- CuMnBr6 (C2/m): DFT (LDA) density of states N(E) averaged over approximately EF ± 0.4 eV 0.778 states/eV per atom, spin polarization near the Fermi level 6.29 %, highest spin moment of any atom 3.293 μB
- BaFeP (barium iron phosphide) (No. 129): PBEsol+DMFT largest paramagnetic-state d-shell local moment at long times 0.258 μB, largest instantaneous d-shell magnetic moment 1.698 μB
- SrMnF₆ (strontium manganese fluoride) (No. 166), sulfur at the fluorine position (SF), 1/24 substitution: LDA+U (remark: doubtful: the run may have ended in a false, metastable or unconverged electronic or spin state) net spin magnetisation per cell 13 μB
- Zr3Ti3GaSb2 (P-62m): MS-PBEl (remark: doubtful: it includes the strain energy of another functional's geometry) heat of formation -0.7 eV/atom
- SnZrBr₆ (tin zirconium bromide) (No. 148): PET-OMat-S (machine-learned potential) B0 11 GPa
- rubidium iodate (No. 31), phosphorus at the oxygen position (PO) (2-fold site), 1/24 substitution: DD-r2SCANH calculated E_LUMO − E_HOMO 3.166 eV, net spin magnetisation per cell 1 μB, highest spin moment of any atom 0.503 μB
- La4CoSb2 (Cmmm): vdW-DF-cx heat of formation -0.7 eV/atom
- CrRh2Pt (P4/mmm), Co substituting for Rh, 1 in 16: DFT (PBEsol) (remark: doubtful) density of states N(E) averaged over approximately EF ± 0.4 eV 1.030 states/eV per atom, spin polarization near the Fermi level 42.54 %, net spin magnetisation per cell 12.07 μB, highest spin moment of any atom 2.106 μB
- SrAg₂SnS₄ (strontium silver tin sulfide) (No. 23): hybrid DFT (HSE06) calculated E_gap 1.2 eV
- ZrNi₂Si₂ (zirconium nickel silicide) (No. 129), (100) facet, t_film = 7.6 Å: DFT (PBEsol) E_vac − EF 4.4 eV
- Ti-Au-Al-Ga compound Ti₂Au₂AlGa₃ (No. 69): DFT (PBEsol) density of states N(E) averaged over approximately EF ± 0.4 eV 0.480 states/eV per atom, energy relative to the composition-weighted average of TiAuAl₂ and TiAuGa₂ in their P4/mmm forms 1.302 meV atom⁻¹
- Sc-Hf-Zr compound ScHf₃Zr₂ (No. 189), neutral zirconium-on-scandium antisite defect (ZrSc), calculated in a cell of 48 atoms: r2SCAN+D3(BJ)-ATM density of states N(E) averaged over approximately EF ± 0.4 eV 0.785 states/eV per atom